DFT results

1. hexagonal VPBr (P63mc), freestanding sheet, layer count 2: r2SCAN+rVV10 density of states within about 0.2 eV of the Fermi energy 0.525 states/eV per atom, spin polarization near the Fermi level -37.91 %, largest on-site spin moment 0.719 μ_B